Simulation summary

Task: estimate the r2SCAN meta-GGA result for BaLaAu4 (I-4m2).
Answer: small-sphere absorption in water over the 400–700 nm range 26 μm²/μm³ and small-sphere absorption in water over the 700–1350 nm range 7.9 μm²/μm³